Relaxed structures from a DFT study of In on Ge's site next to N on Ge's site in Ge (Fd-3m); at the measured lattice

They can include metastable forms, forms that only their symmetry keeps from distorting, and reference structures, such as a clean host or a free molecule. Many lattices were held, and may come from another functional. Learned potentials proposed many of the starting structures, and made any amorphous part.

A supercell with the defect (62 Ge, 1 In and 1 N atoms), relaxed in r2SCAN:
64
Lattice="-11.3141 0.0001 0 -0.0001 11.3155 0 0 0 -11.3156" pbc="T T T"
In -10.785 0.529 -10.789
Ge -1.962 9.354 -10.843
Ge -4.975 0.698 -10.61
Ge -7.793 3.522 -10.62
Ge -2.153 3.551 -10.578
Ge -10.616 6.34 -10.611
Ge -4.923 6.392 -10.614
Ge -7.764 9.162 -10.578
Ge -0.665 7.858 -9.273
Ge -3.458 10.65 -9.273
Ge -6.374 2.12 -9.193
Ge -0.768 2.128 -9.196
Ge -9.195 4.941 -9.193
Ge -3.55 4.974 -9.194
Ge -6.341 7.765 -9.194
Ge -9.187 10.548 -9.196
Ge -7.789 0.691 -7.79
Ge -2.133 0.734 -7.763
Ge -10.624 3.526 -7.79
Ge -4.952 3.533 -7.778
Ge -7.782 6.363 -7.778
Ge -2.113 6.402 -7.818
Ge -10.581 9.183 -7.763
Ge -4.914 9.203 -7.818
Ge -9.187 2.127 -6.379
Ge -6.371 4.944 -6.373
Ge -3.537 7.778 -6.385
Ge -0.705 10.61 -6.38
Ge -3.549 2.113 -6.349
Ge -0.696 4.972 -6.35
Ge -9.202 7.767 -6.349
Ge -6.343 10.62 -6.35
Ge -10.604 0.711 -4.966
Ge -4.958 6.357 -4.964
Ge -2.13 9.186 -4.974
Ge -4.914 0.712 -4.912
Ge -7.777 3.538 -4.949
Ge -2.127 3.498 -4.917
Ge -10.602 6.401 -4.912
Ge -7.817 9.189 -4.917
Ge -6.344 2.12 -3.545
Ge -0.68 2.06 -3.477
Ge -3.546 4.937 -3.541
Ge -9.195 4.971 -3.545
Ge -6.378 7.77 -3.541
Ge -0.746 7.818 -3.498
Ge -9.255 10.635 -3.477
Ge -3.498 10.57 -3.498
Ge -7.762 0.732 -2.141
Ge -4.914 3.496 -2.115
Ge -10.582 3.553 -2.141
Ge -2.134 6.342 -2.128
Ge -7.819 6.401 -2.115
Ge -4.973 9.182 -2.128
Ge -1.969 0.475 -1.968
Ge -10.839 9.347 -1.968
Ge -9.184 2.131 -0.768
N -0.828 10.488 -0.838
Ge -3.472 2.043 -0.671
Ge -0.718 4.927 -0.712
Ge -6.354 4.961 -0.703
Ge -9.271 7.844 -0.671
Ge -3.496 7.82 -0.742
Ge -6.388 10.598 -0.712

A supercell with the defect (62 Ge, 1 In and 1 N atoms), relaxed in HSE06:
64
Lattice="-11.3141 0.0001 0 -0.0001 11.3155 0 0 0 -11.3156" pbc="T T T"
In -10.792 0.523 -10.795
Ge -1.958 9.357 -10.849
Ge -4.97 0.704 -10.608
Ge -7.792 3.523 -10.619
Ge -2.148 3.551 -10.581
Ge -10.611 6.345 -10.608
Ge -4.926 6.389 -10.615
Ge -7.764 9.168 -10.581
Ge -0.667 7.86 -9.274
Ge -3.455 10.649 -9.274
Ge -6.371 2.124 -9.192
Ge -0.766 2.126 -9.198
Ge -9.191 4.944 -9.192
Ge -3.549 4.972 -9.198
Ge -6.343 7.767 -9.198
Ge -9.189 10.55 -9.198
Ge -7.79 0.693 -7.79
Ge -2.131 0.73 -7.763
Ge -10.621 3.525 -7.79
Ge -4.95 3.536 -7.776
Ge -7.779 6.365 -7.776
Ge -2.115 6.402 -7.821
Ge -10.584 9.184 -7.763
Ge -4.913 9.2 -7.821
Ge -9.188 2.127 -6.377
Ge -3.547 2.113 -6.352
Ge -6.367 4.948 -6.369
Ge -0.7 4.969 -6.355
Ge -9.202 7.769 -6.352
Ge -3.537 7.778 -6.385
Ge -6.347 10.616 -6.355
Ge -0.705 10.611 -6.377
Ge -10.605 0.71 -4.96
Ge -4.956 6.359 -4.957
Ge -2.13 9.186 -4.973
Ge -4.917 0.71 -4.916
Ge -7.777 3.538 -4.948
Ge -2.125 3.494 -4.916
Ge -10.605 6.399 -4.916
Ge -7.821 9.19 -4.916
Ge -6.347 2.117 -3.546
Ge -0.683 2.056 -3.471
Ge -3.541 4.937 -3.539
Ge -9.198 4.968 -3.546
Ge -6.378 7.774 -3.539
Ge -0.746 7.817 -3.499
Ge -9.259 10.633 -3.471
Ge -3.499 10.569 -3.5
Ge -7.764 0.729 -2.138
Ge -4.913 3.492 -2.117
Ge -10.585 3.551 -2.138
Ge -2.131 6.343 -2.125
Ge -7.823 6.402 -2.117
Ge -4.972 9.184 -2.125
Ge -1.967 0.465 -1.963
Ge -10.849 9.349 -1.963
Ge -9.185 2.129 -0.766
N -0.833 10.483 -0.842
Ge -3.466 2.043 -0.673
Ge -0.712 4.932 -0.709
Ge -6.356 4.959 -0.708
Ge -9.271 7.85 -0.673
Ge -3.496 7.819 -0.74
Ge -6.383 10.604 -0.709

A supercell with the defect (62 Ge, 1 In and 1 N atoms), relaxed in PBEsol:
64
Lattice="-11.3141 0.0001 0 -0.0001 11.3155 0 0 0 -11.3156" pbc="T T T"
In -10.803 0.511 -10.806
Ge -1.956 9.359 -10.845
Ge -4.973 0.703 -10.61
Ge -7.794 3.521 -10.618
Ge -2.15 3.55 -10.578
Ge -10.611 6.342 -10.61
Ge -4.929 6.386 -10.618
Ge -7.765 9.166 -10.578
Ge -0.661 7.865 -9.277
Ge -3.451 10.655 -9.277
Ge -6.37 2.124 -9.191
Ge -0.759 2.122 -9.203
Ge -9.19 4.945 -9.191
Ge -3.549 4.974 -9.197
Ge -6.341 7.766 -9.197
Ge -9.193 10.556 -9.203
Ge -7.792 0.695 -7.791
Ge -2.127 0.733 -7.763
Ge -10.619 3.523 -7.791
Ge -4.949 3.536 -7.776
Ge -7.779 6.366 -7.776
Ge -2.112 6.405 -7.823
Ge -10.581 9.188 -7.763
Ge -4.911 9.204 -7.823
Ge -9.187 2.127 -6.375
Ge -3.546 2.112 -6.351
Ge -6.367 4.948 -6.369
Ge -0.699 4.969 -6.356
Ge -9.202 7.769 -6.351
Ge -3.535 7.78 -6.386
Ge -6.346 10.617 -6.356
Ge -0.703 10.612 -6.377
Ge -10.605 0.71 -4.958
Ge -4.954 6.361 -4.96
Ge -2.129 9.187 -4.973
Ge -4.918 0.712 -4.915
Ge -7.776 3.539 -4.947
Ge -2.127 3.496 -4.915
Ge -10.603 6.397 -4.915
Ge -7.819 9.188 -4.915
Ge -6.348 2.116 -3.543
Ge -0.689 2.054 -3.469
Ge -3.542 4.94 -3.538
Ge -9.198 4.967 -3.543
Ge -6.375 7.773 -3.538
Ge -0.745 7.816 -3.5
Ge -9.26 10.626 -3.469
Ge -3.5 10.57 -3.5
Ge -7.768 0.729 -2.137
Ge -10.586 3.547 -2.137
Ge -4.912 3.491 -2.118
Ge -2.131 6.344 -2.123
Ge -7.824 6.404 -2.118
Ge -4.971 9.184 -2.123
Ge -1.972 0.467 -1.964
Ge -10.848 9.343 -1.964
Ge -9.19 2.125 -0.758
N -0.831 10.485 -0.842
Ge -3.465 2.043 -0.674
Ge -0.714 4.929 -0.709
Ge -6.358 4.957 -0.71
Ge -3.494 7.822 -0.735
Ge -9.272 7.85 -0.674
Ge -6.387 10.602 -0.709

A supercell with the defect (62 Ge, 1 In and 1 N atoms), relaxed in RPBE:
64
Lattice="-11.3141 0.0001 0 -0.0001 11.3155 0 0 0 -11.3156" pbc="T T T"
In -10.802 0.512 -10.806
Ge -1.964 9.352 -10.84
Ge -4.972 0.704 -10.609
Ge -7.792 3.522 -10.617
Ge -2.149 3.55 -10.579
Ge -10.61 6.343 -10.609
Ge -4.93 6.385 -10.619
Ge -7.764 9.167 -10.579
Ge -0.664 7.864 -9.274
Ge -3.451 10.651 -9.274
Ge -6.369 2.125 -9.189
Ge -0.757 2.124 -9.201
Ge -9.19 4.946 -9.189
Ge -3.549 4.974 -9.196
Ge -6.341 7.766 -9.196
Ge -9.191 10.558 -9.201
Ge -7.79 0.694 -7.79
Ge -2.127 0.733 -7.763
Ge -10.62 3.525 -7.79
Ge -4.948 3.537 -7.775
Ge -7.778 6.367 -7.775
Ge -2.11 6.405 -7.824
Ge -10.582 9.189 -7.763
Ge -4.91 9.205 -7.824
Ge -9.187 2.128 -6.374
Ge -3.546 2.113 -6.351
Ge -6.367 4.948 -6.368
Ge -0.701 4.969 -6.356
Ge -9.201 7.769 -6.351
Ge -3.535 7.78 -6.386
Ge -6.346 10.615 -6.356
Ge -0.703 10.613 -6.376
Ge -10.604 0.711 -4.957
Ge -4.953 6.362 -4.959
Ge -2.128 9.187 -4.974
Ge -4.919 0.71 -4.917
Ge -7.776 3.539 -4.946
Ge -2.124 3.496 -4.916
Ge -10.604 6.396 -4.917
Ge -7.819 9.191 -4.916
Ge -6.348 2.117 -3.543
Ge -0.69 2.056 -3.468
Ge -3.542 4.939 -3.538
Ge -9.198 4.967 -3.543
Ge -6.376 7.773 -3.538
Ge -0.744 7.812 -3.503
Ge -9.259 10.625 -3.468
Ge -3.503 10.572 -3.503
Ge -7.766 0.728 -2.136
Ge -10.586 3.548 -2.136
Ge -4.911 3.491 -2.116
Ge -2.131 6.344 -2.122
Ge -7.824 6.404 -2.117
Ge -4.971 9.185 -2.122
Ge -1.978 0.473 -1.972
Ge -10.841 9.338 -1.972
Ge -9.188 2.127 -0.757
N -0.835 10.481 -0.846
Ge -3.465 2.044 -0.676
Ge -0.713 4.929 -0.708
Ge -6.358 4.957 -0.712
Ge -3.498 7.817 -0.732
Ge -9.271 7.851 -0.676
Ge -6.386 10.602 -0.708
